Computed values

Formula & Space group & Case & Theory & Remark & Result \\
\hline
the reaction cyclo[C(C)CCHCHCHCH]* → CCHCHCHCHCC* on Mo(110) & - & - & harmonic transition-state theory on rev-vdW-DF2 & this method missed its lab check on barriers & lg(k$_{fwd}$/s⁻¹) at 200 °C 3.9; lg(k$_{fwd}$/s⁻¹) at 300 °C 5.6; lg(k$_{fwd}$/s⁻¹) at 400 °C 6.7; common logarithm of the rate constant of the back reaction in s⁻¹ at 300 °C -1.1 \\
SnS$_{2}$ bilayer with antiparallel layers shifting laterally from AbC AcB to AbC BaC stacking order & - & -2% equibiaxial strain, bottom-up stacking notation, uppercase anions & rev-vdW-DF2 & not checked against measurements & strained lattice constant a (fixed at the isolated layer's value at this strain) 3.603 Å; change in the potential step ΔV = V(vacuum above) − V(vacuum below) -23.4 mV; magnitude of ΔP_2D/2 on switching (out-of-plane dipole per unit area) 0.104 pC/m; monolayer C$_{11}$^2D 84.2 N/m; monolayer C$_{12}$^2D 21.7 N/m \\
NH$_{3}$ on Si-CH$_{3}$-terminated α-cristobalite SiO$_{2}$(101) (4.9 Si-CH$_{3}$ per nm²) & - & non-dissociative adsorption, θ = 0.61 nm⁻² & RPA@PBEsol//r2SCAN+rVV10 & not checked against measurements & adsorbate binding energy E$_{b}$ (more negative = stronger binding) -0.16 eV \\
bare TiN(100) versus amorphous SiO$_{2}$ with 4.1 OH per nm² & - & initial uptake of bis(cyclopentadienyl)ruthenium after the inhibitor bis(dimethylamino)dimethylsilane (100 Pa; a layer with a one-molecule gap in each cell wherever it stays), precursor supplied at 10 Pa & transition-state theory on optB88-vdW//r2SCAN+rVV10 (no better than guessing on published processes) & r2SCAN+rVV10 missed its lab check on sticking probabilities; first steps on ideal surfaces, not a film's selectivity; one patch of a glass that a learned potential made; the limits are for a further step that takes 1 s or no time; the slab has a lower form; this approach missed its lab check on selectivity; uptake on SiO2 may be too high; uptake on TiN(100) is rough & lower-bound log₁₀ uptake-rate ratio, TiN(100)/SiO$_{2}$, at 350 °C 6.9; upper bound of the log10 uptake-rate ratio of TiN(100) to SiO$_{2}$ at 350 °C 9.9 \\
fcc Cu Σ11 (113)[1-10] symmetric tilt GB with Ni at the boundary & - & solute coverage 1.18 atoms/nm² & RPBE & the same calculation in r2SCAN missed its lab check; the solute's site lies off the boundary plane & solute segregation energy from its most stable site in bulk Cu to the most favourable segregation site (negative for exothermic segregation) 0.02 eV \\
adsorbate-free α-Al$_{2}$O$_{3}$(0001) & - & reaction Al* + CH3SH(g) → Al(SCH3)* + H* (on O) at a top Al atom (originally bonded to 3 O), 1.37 nm² supercell & HSE06-D3(BJ)//r2SCAN+rVV10 & not checked against measurements & reaction energy of the ligand's uptake -1.66 eV \\
gas-phase reaction Sn(tBu)(NMe2)3 + H2O → Sn(tBu)(NMe2)2(OH) + HNMe2 & - & - & ωB97M-V//PBE0-D3(BJ) & not checked against measurements; the reactants first form a complex; the barrier from the reactants' complex may be much higher & single-step enthalpy barrier at 298 K from separated reactants -5.7 kJ/mol; Gibbs free energy of activation at 298 K and 1 bar (one step, relative to separated reactants) 45 kJ/mol; Gibbs free energy of activation at 500 K and 1 bar (one step, relative to separated reactants) 77 kJ/mol; Gibbs free energy of activation at 700 K and 1 bar (one step, relative to separated reactants) 109 kJ/mol \\
Si$_{3}$N$_{4}$ on (001)-oriented Si & - & Si atom (bonded to 4 Si at 2.36 to 2.51 Å; 4.2 Å from the defect's centre; 8.1 Å into the Si from the interface) at interstitial H (charge -1; 8.1 Å into the Si from the interface) in a stack & HSE06 & one small model of the interface & ground-state Si partial charge from intrinsic atomic orbitals -0.12 e \\
the aqueous oxidation of the Si-H bond of Si(SiH3)(SnH3)(OH)-H (a cluster model of SiGeSn) by HO2⁻ & - & 3 further explicit waters, etchant at 1 mol/L, multistep oxidation & B3LYP-D4/C-PCM & this method missed its lab check & rise in G at 25 °C evaluated between the same two points as the ωB97M-V barrier 67.6 kJ/mol \\
reaction RuCp2* → Ru(cyclo[CCHCHCHCH])(Cp)* + H* on Ru(0001) precovered with 1.9 (Cp) per nm² & - & supercell area of 1.59 nm² & harmonic transition-state theory on rev-vdW-DF2 & this method missed its lab check on clean surfaces' barriers; any barrier to entering the layer is left out; may be too fast, as any rise to the separated fragments isn't counted & log10 of the reactive uptake coefficient at 300 °C, excluding site blocking by the layer 0.0 \\
Mo$_{2}$Ni$_{6}$P$_{3}$ & Pmmn & at the r2SCAN equilibrium geometry, lattice constants ordered a < c < b & r2SCAN + Boltzmann transport with a constant mean free path & this method missed its lab check & single-band carrier concentration at 295 K from the absolute value of the mean R$_{H}$ 1.14 ×10²² cm⁻³; μ$_{H}$/λ at 295 K (mean free path λ in nm) 2.50 cm2/V·s \\
4H-carborundum & - & oxygen–silicon defect pair (O$_{i}$–Si$_{C}$), 4H host, defect with charge -2 and Cs point-group symmetry & r2SCAN & - & average distance between the defect O atom and 2 neighboring Si atoms 1.743 Å; total spin magnetic moment 0 μ_B \\
the gas-phase dissociative electron attachment e⁻ + InMe(SH) → InMe⁻ + SH & - & - & CCSD(T)//ωB97X-D3(BJ) & not checked against measurements & thermodynamic threshold energy at 0 K 1.60 eV \\
aqueous [MoO2(C2H4NO2)(OH)(H2O)] & - & distorted octahedral, singlet, ligand bound by 1 amine N and 1 carboxyl O; ligand, in any protonation state: glycinate & ωB97M-V/SMD//B3LYP-D4 with no outer waters & - & WBI of the Mo–O bond to the ligand's carboxyl group 0.48; WBI of the Mo–N bond to the ligand's amino group 0.27; smallest Mo–O Wiberg index among the oxo groups 1.70; highest WBI among the Mo–oxo bonds 1.77; Wiberg index W_Mo–OH 0.80; Wiberg bond index for Mo–O(aqua) 0.16 \\
Si$_{32}$C$_{16}$O$_{48}$H$_{32}$ supercell representing OSG (SiCOH) with one CH$_{2}$ bridge per three oxygen bridges & - & reaction Si-C + HCl → Si-Cl + H-C of one molecule with one Si-C bond, one site picked for a low-lying TS, d(Si–C) = 1.87 Å, attacked Si bound to 2 O + 2 C, leaving C to 2 H + 2 Si, ∠Si–C–X = 108°, 108°, 120° & transition-state theory on r2SCAN+rVV10 & not checked against measurements; the glass is a bond-switching model; no tunnelling or back reaction & log₁₀ A (pre-exponential factor A in s⁻¹, with zero-point correction, 900 °C) 12.7 \\
perovskite CaTiO3 with 2 Y for Ca and 1 Ca vacancy in 8 formula units & - & lowest arrangement found, stress-free, space group Pm & r2SCAN+rVV10 & not checked against measurements & relative contribution of O orbitals to the VB edge 0.95; normalised weight w_Ti at the conduction band edge 0.93; normalised weight w_O at the conduction band edge 0.05 \\
gas-phase dissociation MoO2Cl2(py)⁺ (rearranged) → MoOCl2(py) + O⁺ & - & py: pyridine & ωB97M-V//ωB97X-D3(BJ) & not checked against measurements; a ground state's spin is unsure & ΔE of dissociation at 0 K 9.83 eV \\
the gas-phase dissociation InH(OH)2 → In(OH)2 + H & - & - & ωB97M-V//ωB97X-D3(BJ) & not checked against measurements & 0 K bond dissociation energy 2.93 eV \\
HfF$_{4}$(100) slab & - & reaction Hf* + 4 F* + 2 SiBr4(g) → Hf vacancy + HfF2Br2(g) + 2 SiFBr3(g) at a top Hf atom (originally bonded to 6 F), 1.52 nm² supercell & RPBE//r2SCAN+rVV10 & r2SCAN+rVV10 missed its lab check on which materials etch & energy of the overall reaction per atom removed 0.34 eV \\
a free-standing (110) film of 4 cation layers cut from rutile (P42/mnm) TiO2 & - & in-plane lattice relaxed, with areas as cut, bare & one-shot HSE06 on r2SCAN+rVV10 orbitals and geometries & not checked against measurements & specific surface energy (mean of both faces) 0.44 J/m² \\
OH-terminated a-InGaZnO$_{4}$ with 1.7 HCl/nm² adsorbed (rearranged structure) & - & 1.16 nm² supercell & r2SCAN+rVV10 & a rebuilt layer, which a real surface needn't reach; from a provisional projection; one patch of a glass that a learned potential made & H-O ICOHP (avg.), added H attached to 1 O -8.99 eV; average H–O ICOBI of added H atoms coordinated to 1 O 0.70 \\
diamond-cubic Ge & Fd-3m & Cu on Ge's site, net spin 1 μB at charge 0 and 2 μB at charge -1 & HISS & the spin is unsure; such values missed their lab check & free-to-bound emission linewidth at 0 K (electron capture in charge state 0) 0.06 eV \\
the gas-phase dissociative ionization e⁻ + CHFCl → CHCl + F⁺ + 2 e⁻ & - & - & B2GP-PLYP-D3(BJ)//ωB97X-D3(BJ) & not checked against measurements; a ground state's spin is unsure & thermodynamic threshold energy at 0 K 22.24 eV \\
wurtzite Zn$_{0.67}$Mg$_{0.33}$O doped with Sn (2.08% of cation sites), charge-compensated by cation vacancies (2.08% of cation sites) & - & unstressed single-domain crystal, disorder represented by a single Zn$_{30}$Mg$_{16}$SnO$_{48}$ quasirandom cell & r2SCAN & the same calculation in r2SCAN+rVV10 missed its lab check; uncertain, as one strain is very soft; linear only in small strains; functionals disagree widely & piezoelectric coefficient d$_{33}$ 29.4 pm/V \\